crystal & space group & case & method & remark & result \\
\hline
manganese metasilicate (MnSiO$_{3}$) & #51 & - & r²SCAN & not the ground state & total magnetic moment per atom 1.00 μB per atom \\
double perovskite MgLa$_{2}$GeO$_{6}$ & - & at 10 gigapascals & PET-OMAD-S (machine-learned potential) & - & lowest zone-centre optic mode frequency (negative when imaginary) 104.5 cm^-1 \\
SrCu$_{3}$Zn$_{2}$ & #191 & in the unit cell of SrRh$_{3}$Zn$_{2}$ & AM05 & - & density of states within about 0.2 eV of the Fermi energy 0.359 states/eV per atom \\
Al$_{3}$P$_{2}$Sb & #119 & - & LDA & without LO-TO splitting & highest optical phonon frequency at Γ 420 cm^-1 \\
YSc2InN4 & P4/mmm & - & mBJ & - & CBM effective mass 0.26 m0 \\
Sc2CSb & P63/mmc & - & HISS & - & density of states within about 0.2 eV of the Fermi energy 0.223 states/eV per atom \\
AgTlGeF$_{6}$ & #149 & - & AM05 & - & cell volume per atom 18.5 Å³ per atom \\
Mg$_{2}$ZnBi$_{2}$ & #156 & - & PET-MAD-S 1.6 (machine-learned potential) & - & arithmetic mean of the Voigt and Reuss shear moduli 19.32 GPa; modulus of elasticity (Hill average) 50.73 GPa; C$_{11}$ 76.76 GPa; C$_{12}$ 35.21 GPa; C$_{13}$ 25.43 GPa; C$_{33}$ 80.61 GPa \\
LuCuSnS3 & P21/m & - & GGA-PBEsol & - & mean Lu-site bond distance (CN = 6) 2.663 Å \\
NbTaCo & #74 & in the unit cell of NbTaV & LDA & - & total magnetic moment per atom 0.00 μB per atom \\
Y4O4I3Br & Cm & - & MACE-MPA-0+D3(BJ) (machine-learned potential) & - & arithmetic mean of the Voigt and Reuss shear moduli 15.02 GPa; modulus of elasticity (Hill average) 37.42 GPa; Γ-point frequency of the computational cell's topmost phonon branch 468.1 cm^-1; formation energy referenced to the R$\bar{3}$m phases of YOBr and YOI -0.498 meV/atom; ν$_{VRH}$ 0.245 \\
HfTi$_{2}$WN$_{4}$ & #25 & - & r²SCAN+rVV10 & - & density of states within about 0.2 eV of the Fermi energy 0.408 states/eV per atom \\
Pb6SiO8 & F-43m & - & r²SCAN & - & density 7.706 g/cc; average nearest-neighbor distance 1.999 Å; unit-cell edge length a 10.64 Å; mean Pb-site bond distance (CN = 2) 2.173 Å \\
Ge$_{7}$Sn & #8 & - & GGA-PBEsol & - & lowest zone-centre optic mode frequency (negative when imaginary) 48.01 cm^-1 \\
AgAsSnS4 & Imma & - & GGA-PBEsol & doubtful: the gap is so narrow that the bands may be inverted & CBM effective mass 0.45 m0 \\
SnGe & #53 & - & HSE06 & - & density of states within about 0.4 eV of the Fermi energy 0.055 states/eV per atom \\